Simulation summary

formula & symmetry & method & result \\
\hline
Li-Mg-Pd-Al compound Li$_2$MgPd$_4$Al & R-3m, #166 & r2SCAN meta-GGA & Bader partial charge averaged over Li sites 0.85 e; Bader partial charge averaged over Mg sites 1.57 e; Bader partial charge averaged over Pd sites -1.27 e; Bader partial charge averaged over Al sites 1.80 e \\
NaIn(CO$_3$)$_2$ & R-3, #148 & r2SCAN meta-GGA & Bader partial charge averaged over Na sites 0.90 e; Bader partial charge averaged over In sites 2.09 e; Bader partial charge averaged over C sites 2.38 e; Bader partial charge averaged over O sites -1.29 e \\
RbPSe$_6$ & Pca2$_1$, #29 & r²SCAN+rVV10 & Bader partial charge averaged over Rb sites 0.83 e; Bader partial charge averaged over P sites 0.48 e; Bader partial charge averaged over Se sites -0.22 e \\
sodium plutonium oxide Na$_2$Pu$_2$O$_7$ & C2/m, #12 & r²SCAN+U & Bader partial charge averaged over Na sites 0.91 e; Bader partial charge averaged over Pu sites 2.66 e; Bader partial charge averaged over O sites -1.02 e \\
sodium indium tin selenide NaInSnSe$_4$ & I-4, #82 & r²SCAN+rVV10 & Bader partial charge averaged over Na sites 0.86 e; Bader partial charge averaged over In sites 1.15 e; Bader partial charge averaged over Sn sites 1.27 e; Bader partial charge averaged over Se sites -0.82 e \\
Hf-Mn-Cu compound Hf$_5$Mn$_4$Cu & P4/mmm, #123 & r2SCAN meta-GGA & Bader partial charge averaged over Hf sites 1.06 e; Bader partial charge averaged over Mn sites -1.03 e; Bader partial charge averaged over Cu sites -1.16 e \\
zirconium iron silicide Zr$_3$Fe$_2$Si$_4$ & C2/m, #12 & r2SCAN meta-GGA & Bader partial charge averaged over Zr sites 1.52 e; Bader partial charge averaged over Fe sites -0.53 e; Bader partial charge averaged over Si sites -0.88 e \\
Ba-Ag-Sn compound BaAg$_4$Sn & F-43m, #216 & r2SCAN meta-GGA & Bader partial charge averaged over Ba sites 1.21 e; Bader partial charge averaged over Ag sites -0.21 e; Bader partial charge averaged over Sn sites -0.37 e \\
lead tantalum selenide PbTaSe$_2$ & P-6m2, #187 & r2SCAN meta-GGA & Bader partial charge averaged over Pb sites 0.32 e; Bader partial charge averaged over Ta sites 1.53 e; Bader partial charge averaged over Se sites -0.92 e \\
europium tin fluoride EuSnF$_7$ & P2$_1$/c, #14 & r2SCAN meta-GGA & Bader partial charge averaged over Eu sites 2.39 e; Bader partial charge averaged over Sn sites 2.88 e; Bader partial charge averaged over F sites -0.75 e \\
yttrium osmium boride YOsB$_2$ & Pnma, #62 & r2SCAN meta-GGA & Bader partial charge averaged over Y sites 1.68 e; Bader partial charge averaged over Os sites -0.58 e; Bader partial charge averaged over B sites -0.55 e \\
Sr-In compound Sr$_5$In$_2$ & Ibam, #72 & r2SCAN meta-GGA & Bader partial charge averaged over Sr sites 1.15 e; Bader partial charge averaged over In sites -2.87 e \\